DFT results

isolated neutral Hf–Hg diatomic system, classical trajectories on the repulsive branch of the lowest potential curve found, at the stated c.m. energy; scalar-relativistic PBE0 (remark: not checked against measurements); σ_MT(E = 100 eV): 5.64 Å²; σ_MT(E = 300 eV): 3.70 Å²; σ_MT(E = 1000 eV): 2.21 Å²; σ_MT(E = 3000 eV): 1.30 Å²
an isolated pair of neutral Re and Os atoms, lowest electronic state found, classical scattering by the repulsive part of the potential, by centre-of-mass energy; scalar-relativistic LDA (remark: not checked against measurements); σ_MT(E = 100 eV): 5.02 Å²; σ_MT(E = 300 eV): 3.52 Å²; σ_MT(E = 1000 eV): 2.16 Å²; σ_MT(E = 3000 eV): 1.28 Å²